Computed values

Formula  Space group  Case  Method  Result
Li₂O₃Pb  C2/c  -  PET-MAD-S 1.6 (machine-learned potential)  volume 10.7 Å³/atom
AlB₅GaInN₈  Pm  -2.25% biaxial strain in the (001) plane, other dimensions held  GLLB-SC  computed smallest direct gap 4.162 eV